formula  space group  system  functional  remark  result
orthorhombic AlB3N4  Pmm2  -  LDA  doubtful: it includes the strain energy of another functional's geometry  formation energy -1.15 eV/atom
cubic Mo2CoAl  F-43m  same cell size and shape as Cr2CoAl  LDA  -  magnetic moment 0.00 μB/atom